| crystal | space group | system | functional | result |
|---|---|---|---|---|
| RuPtNi2Al8 | C2, no. 5 | - | PBE | mean distance between the nickel site and the 10 closest atoms 2.560 Å |
| ZnHgSSe | Pmm2, no. 25 | +3% equibiaxial strain in (001) | PBEsol | atomic volume 24.2 Å³/atom |